First-principles data

[DFT-r2SCAN] Sc4Pd5Ag [P4/mmm]: bulk modulus = 118 GPa
[r2SCAN+rVV10] K4PdP2S8 [P-1]: elastic constant (C45) = 0.8 GPa, elastic constant (C46) = 0.7 GPa, elastic constant (C56) = -2.6 GPa